Computed values

orthorhombic InGa5Al2P2As6 (space group Fmm2) by PET-OMat-S (machine-learned potential) → volume 23.7 Å³ per atom
rhombohedral Ba2CoB2O6 (space group R-3m), +1.2% equibiaxial strain in (0001) by SevenNet-0 (machine-learned potential) → energy relative to the unstrained cell 2.964 meV/atom, mean in-plane stress, positive in tension 3.025 GPa
tetragonal Al3N2As (space group I-4m2), +0.75% equibiaxial strain in (001) by HSEsol → theoretical smallest direct gap 0.907 eV
tetragonal La2HfO2 (space group I4/mmm) by HISS+SOC → volume 26.2 Å³ per atom
tetragonal B5PN2Sb2 (space group I-4m2) by GGA-PBEsol → density of states within about 0.2 eV of the Fermi level 0.039 states/eV per atom
rock-salt ScSe (space group Fm-3m), -4.5% biaxial strain in the (111) plane, other dimensions held by r²SCAN → density of states within about 0.2 eV of the Fermi level 0.523 states/eV per atom, mean Fermi velocity 7.196 10⁵ m/s, energy relative to the unstrained cell 56.25 meV/atom, mean in-plane stress, positive in tension -10.65 GPa
PtCo2Ni2Al5 (space group R3m) by GGA-PBEsol (remark: doubtful) → magnetic moment 0.07 μB per atom
tetragonal Sr2RhCoSi2 (space group P-4m2) by PET-OMat-S (machine-learned potential) → lowest optical phonon at the zone centre (negative if imaginary) 77.26 cm⁻¹